DFT results

## NaBeAs in P63/mmc
DFT-LDA results
static dielectric constant κ: 12

## LaNiAuGa in R3m
hybrid DFT (HSE06) results
calculated E$_{gap}$: 0.0 eV

## L12 TiPd$_{3}$ in Pm-3m, +1.5% uniaxial strain along [111]
hybrid DFT (HSE06) results
remark: without LO-TO splitting
highest-frequency Γ mode without LO–TO splitting: 224 cm⁻¹

## cubic TiC
DFT (r2SCAN) results
K$_{0}$: 262 GPa
lab value: bulk modulus = 242 GPa (cubic, polycrystal, 293 K)

## Nb8Pd in I4/mmm
MACE-MPA-0 (machine-learned potential) results
C$_{44}$: 22.73 GPa
Hill-averaged Poisson ratio: 0.411
v$_{L}$ (polycrystal): 5.031 km s⁻¹
transverse elastic wave velocity in the polycrystal: 1.951 km s⁻¹
elastic Debye temperature θ$_{D}$: 252.0 K

## Co$_{2}$Al$_{2}$SiGe in Imma
HISS results
atomic volume: 14 Å³ per atom

## Al$_{4}$P$_{3}$N in P-43m
PET-MAD-S 1.6 (machine-learned potential) results
K$_{0}$: 104 GPa

## MnPd2In in Fm-3m, at 5 GPa
PET-OMat-S (machine-learned potential) results
atomic volume: 16 Å³ per atom